Computed values

crystal, system, method, remark, "La-O distance at the transition state (a bond that the reaction breaks, longer of two) [Å]", lower bound on the transition state's imaginary frequency [cm-1]
hydroxylated (0001) slab of hexagonal La₂O₃ bearing 10.0 OH per square nanometer of surface, "reaction OH* + NH3 → NH2* + H2O (surface group's replacement), 1.20 nm² cell", r2SCAN+rVV10, the saddle covers only a later part of the step, 2.64, 85